DFT results

amorphous phase of InGaZnO4, reaction In-O + HF → In-F + H-O of one molecule with one In-O bond, one typical bond of length 2.15 Å, attacked In linked to 5 O, leaving O linked to 1 Ga, 1 Zn and 2 In making 105°, 106° and 120° with the bond by PBE0-D3(BJ) on r2SCAN+rVV10 geometries (remark: a learned potential made the glass) => calculated supercell bandgap at the Γ point prior to insertion of the molecule 3.24 eV